Calculated properties

Crystal; Space group; Case; Method; Remark; Result
LuRhSn; #157; neutral Lu vacancy, 27-atom supercell, referenced to the pure elements; r2SCAN+SOC; doubtful: it includes the strain energy of another functional's geometry; defect formation energy 3.62 eV
Y4P4Te3Se; Cm; -; hybrid DFT (HSE06); -; computed band gap 0.00 eV
CsBiN (0 1 0) surface; #12; 8.1 Å thick layer; vdW-DF3-opt2; -; work function 2.65 eV
Ti₂N (10-11) surface; #162; 12.9 Å thick layer; hybrid DFT (HSE06); doubtful: it includes the strain energy of another functional's geometry; surface energy 2.36 J/m²
CdZn2O3; Pm; -; DSH; -; "computed widest gap near the Fermi level 2.407 eV; computed gap between filled and empty levels 2.407 eV"
In₂AlAs₂Sb (0 1 0) surface; #8; 4.3 Å thick layer; PET-OMAD-S (machine-learned potential); -; surface energy 0.47 J/m²
Mg₂Pb₂SnS₅ (11-20) surface; #160; 3.9 Å thick layer; vdW-DF2; doubtful: it includes the strain energy of another functional's geometry; surface energy 0.18 J/m²
Sn2Si4CGe5; R3; neutral Si vacancy (next to 4 Ge), 24-atom cell; BEEF-vdW; -; density of states within about 0.4 eV of the Fermi level 0.252 states/eV per atom
Ba2InTe4; P21/m; -; SCAN+rVV10; doubtful: it includes the strain energy of another functional's geometry; energy of formation -1.28 eV per atom
Ni2Sn; P63/mmc; (10-10) surface, 11.0 Å film; MACE-MPA-0 (machine-learned potential); -; surface energy 1.44 J/m²
SnGeTe₃; #162; -; DFT (LDA); -; density of states within about 0.4 eV of the Fermi level 0.334 states/eV per atom
Nb4Cu3; Cmmm; Ta substituting for Nb (15-fold site), 1 in 16; AM05; -; density of states within about 0.4 eV of the Fermi level 0.895 states/eV per atom
Pd₂Si; #157; Ge atom occupying a Pd lattice site (4-fold site), 1 of 18 replaced; r2SCAN+SOC; -; density of states within about 0.4 eV of the Fermi level 0.229 states/eV per atom
ZrTiSn; I4/mmm; -; DFT-PBEsol; doubtful; largest spin moment on one atom 0.216 μB
In5P2As2Sb; Cm; (010) surface, 4.3 Å film; HISS; -; computed band gap 2.45 eV
HgP₂ (0 0 1) surface; #96; 19.6 Å thick layer; PET-MAD-S 1.6 (machine-learned potential); -; surface energy 0.40 J/m²
Hg2Zn3S4Se; Cm; (010) surface, 5.9 Å film; DFT (r2SCAN); -; surface energy 0.40 J/m²
RbBe₄As₃; #123; neutral As vacancy (8-fold site), 64-atom supercell, referenced to the pure elements; DFT-PBEsol; doubtful; defect formation energy 2.70 eV
KNaPdSe₂ (1 1 0) surface; #36; 10.7 Å thick layer; DFT (r2SCAN); -; ionization potential 3.74 eV
Mo₂CoNi; #139; neutral Ni vacancy, 32-atom supercell, referenced to the pure elements; r2SCAN+rVV10; doubtful: it includes the strain energy of another functional's geometry; defect formation energy 2.44 eV
BaScAuS₃; #63; Ag atom occupying an Au lattice site, 1 of 6 replaced; hybrid DFT (HSE06); -; "computed widest gap near the Fermi level 2.227 eV; computed gap between filled and empty levels 2.227 eV"
HfV₆Sn₆ (10-11) surface; #191; 4.1 Å thick layer; DFT (r2SCAN); -; work function 4.50 eV
HfTiMoNi; -; (110) surface slab, ca. 9 Å thick, outermost nickel exchanged for cobalt; DFT-PBEsol; -; work function 4.45 eV
In₂GaTe₃ (1 1 0) surface; #139; 9.1 Å thick layer; DFT (LDA); doubtful; work function 4.88 eV